r2SCAN+rVV10 run on pristine W(110), surface W atom (bonded to H and 10 W; level with the adsorbate-free surface's top heavy atom; one of 2 alike) beside the adsorbed product of the step OH* → O* + H* (earlier: OH is adsorbed alone), 0.88 nm⁻² coverage (remark: the product may have lower forms) finished: interatomic distance between bonded W and H atoms = 2.06 Å, min. W-W bond distance = 2.65 Å, largest bonded W–W distance = 3.19 Å
RPBE run on interfacial diffusion of Sn at the Cu(111)/α-Al2O3(0001) coincidence interface with Al termination, 13:4 coincidence cell, rotation angle 13.9°, Al2O3 strained by -4.2% and -4.2% (remark: the same calculation in r2SCAN missed its lab check; an idealized interface; metastable, as the host can rebuild around the defect; the cell's two interfaces act on each other across the thin layer) finished: energy difference between the Sn interstitial or interstitialcy and the most stable state of Sn there = 0.95 eV
PBEsol on r2SCAN geometries run on ZrC (Fm-3m), palladium replacing carbon (remark: not checked against measurements) finished: solution energy of Pd relative to bulk Pd and diamond = 3.46 eV
r2SCAN+rVV10 run on single Bi adatom on the Mo(100) surface (remark: this method missed its lab check on barriers; the slab's magnetism may be an artefact) finished: surface migration energy by the hopping mechanism, easiest direction = 0.945 eV